DFT results

Hf_Ta in Ta1 W7 (space group #200) (sublattice concentration 1/8) was studied in DFT (r2SCAN) (remark: doubtful), where its average DOS within approximately ±0.4 eV of the Fermi level equals 0.489 states/eV per atom. Within DFT (LDA), Pb_Bi in Bi1 Ga1 Sr4 (space group #15) (sublattice concentration 1/4) is found to have an average DOS within approximately ±0.4 eV of the Fermi level of 0.789 states/eV per atom. 1T-PtSe2 (space group P-3m1) was studied in vdW-DF-cx, where its average DOS within approximately ±0.4 eV of the Fermi level equals 0.272 states/eV per atom. Within hybrid DFT (HSE06), a neutral Sc-on-Pt antisite (next to 2 Si) in Sc3Pt7Si4 (space group P-1) (28-atom cell) is found to have an average DOS within approximately ±0.4 eV of the Fermi level of 0.334 states/eV per atom. Within DFT (r2SCAN), Fe_V^0 (site 1 of 2) in Fe1 Ga1 V2 (space group #40) (simulation box of 32 atoms) is found to have an average DOS within approximately ±0.4 eV of the Fermi level of 0.725 states/eV per atom. W substituting for Sc (15-fold site) in Sc2CuGe2 (space group C2/m) (1 in 12) was studied in r2SCAN+SOC, where its average DOS within approximately ±0.4 eV of the Fermi level equals 0.458 states/eV per atom. Ge4 Se1 Te3 Zn4 (space group #156) was studied in DFT (r2SCAN), where its average DOS within approximately ±0.4 eV of the Fermi level equals 0.355 states/eV per atom. Sc_Zr in Y1 Zn9 Zr2 (space group #12) (sublattice concentration 1/6) was studied in r2SCAN+SOC, where its average DOS within approximately ±0.4 eV of the Fermi level equals 0.614 states/eV per atom. A neutral W vacancy (site 2 of 3) in W3Rh5 (space group Amm2) (32-atom cell) was studied in DFT-PBEsol, where its average DOS within approximately ±0.4 eV of the Fermi level equals 0.743 states/eV per atom. Within hybrid DFT (HSE06), Sr_Ca in Al4 Ca2 Ge1 Pd3 (space group #115) (sublattice concentration 1/8) is found to have an average DOS within approximately ±0.4 eV of the Fermi level of 0.385 states/eV per atom. Pd6 Ta1 Zn1 (space group #123) was studied in HISS, where its average DOS within approximately ±0.4 eV of the Fermi level equals 0.195 states/eV per atom. Within MS-PBEl, Vac_Hf^0 (site 1 of 3) in Hf3 N5 Nb1 Ti1 (space group #160) (simulation box of 40 atoms) is found to have an average DOS within approximately ±0.4 eV of the Fermi level of 0.309 states/eV per atom.